Ca2Ti3O8 in C2/m, interstitial Li / r²SCAN (remark: may include the filling of a band) / single-atom lithium binding energy in the host: 0.88 eV / intercalation voltage for one added Li atom: 0.88 V